Calculated properties

FeCo2Ir5 in Immm, No. 71 by r²SCAN -> theoretical density 17.70 g/cm^3, E_coh per atom 6.22 eV atom⁻¹, density of states at the Fermi level 0.862 per eV per atom
CsHfTaO5 in P21/m, No. 11 by r²SCAN -> net magnetization 0.0 Bohr magnetons per atom
potassium tetrachlorochromate(II) in P21/c, No. 14 by r²SCAN+rVV10 -> V/N 27 Å^3/atom
LiBeBO3 in C222, No. 21 by r²SCAN -> theoretical density 2.99 g/cm^3, energy above the lowest-energy combination of other phases 125 meV per atom, E_coh per atom 5.92 eV atom⁻¹
Ba5Pt2Tl in I4/mcm, No. 140 by r²SCAN -> ΔEf -0.7 eV atom⁻¹
Cs2GaH3 in P63mc, No. 186 by HSEsol -> net magnetization 0.0 Bohr magnetons per atom
Au3Zn in I4/mmm, No. 139 by r²SCAN -> shear modulus μ 30 GPa, modulus of elasticity 84 GPa
CsSnAs in P63mc by r²SCAN+rVV10 -> theoretical density 5.13 g/cm^3, E_coh per atom 2.94 eV atom⁻¹